Task: estimate the DD-PBE0 on HSE06 geometries result for an Al vacancy defect in α-alumina (charge +1, spin 1, about C1 symmetry, nucleus: Al with 6 O at 1.84 to 1.96 Å, 1.91 Å from the atom with the most spin) (remark: the state is in doubt; the isotropic part lacks core polarization).
Answer: isotropic ²⁷Al hyperfine coupling a -9.76 MHz and axial ²⁷Al hyperfine coupling b (A∥ = a + 2b) 0.74 MHz